First-principles data

Calculations on Ni6AuZn5 [P2/m] with r2SCAN yield a N(E) within ~0.4 eV of E_F of 0.429 states/eV per atom.
Calculations on ordered TiIn0.5Al0.5 [No. 123] with PBEsol yield a N(E) within ~0.4 eV of E_F of 0.825 states/eV per atom, a shear modulus (VRH average) of 63.12 GPa, a modulus of elasticity (Hill average) of 160.0 GPa, a C11 of 203.7 GPa, a C12 of 67.80 GPa and a C13 of 76.68 GPa.
Calculations on Pd substituting for Cu in CaCu2O3 [Pmmn] (1 in 16) with WC yield a N(E) within ~0.4 eV of E_F of 0.285 states/eV per atom.
Calculations on the point defect Ga_Zn in Mg4NiZn [No. 69] (1 of 4 replaced) with HSE06 yield a N(E) within ~0.4 eV of E_F of 0.317 states/eV per atom.
With PBEsol, we obtain for the point defect Bi_Te (site 1 of 2) in Y4SiGeTe2 [No. 10] (1 of 8 replaced) a N(E) within ~0.4 eV of E_F of 0.342 states/eV per atom.
Calculations on CaPt2GeSi [No. 129] with HSE06 yield a N(E) within ~0.4 eV of E_F of 0.360 states/eV per atom.
With HSE06, we obtain for the point defect Pd_Pt in Mg5Rh4Pt [No. 123] (1 of 4 replaced) a N(E) within ~0.4 eV of E_F of 0.322 states/eV per atom.
Calculations on the neutral point defect W_Mo in ordered TaW0.5Mo0.5 [No. 225] (32-atom supercell) with r2SCAN yield a N(E) within ~0.4 eV of E_F of 0.735 states/eV per atom.